Computed values

Crystal, Space group, System, Functional, Remark, Change of the net moment by a vacancy [μB]
ordered CdTe0.5S0.5, Pmc21, neutral Cd-site vacancy, r2SCAN+rVV10, -, 0.00
LaCoAl4, Pmma, neutral Co vacancy, r²SCAN, -, 0.00
SmCuS2, P21/c, neutral Cu vacancy, r²SCAN, 4f moments left out, 0.00
manganese platinum germanide (Mn2Pt5Ge), Pbam, neutral Mn-site vacancy, r²SCAN, -, 4.8